Simulation summary

Compound  Case  Theory  Remark  Energy change of reaction from isolated reactants to adsorbed products [eV]
Cu(100), with half a layer of Cl in fourfold hollows (c(2×2))  reaction HfCl4 → HfCl4 (which only trades Cl with the surface, and is left with no bond to it), 1.01 nm² cell  rev-vdW-DF2//r²SCAN+rVV10  not checked against measurements; a product has no bond to the surface, and might desorb  -0.37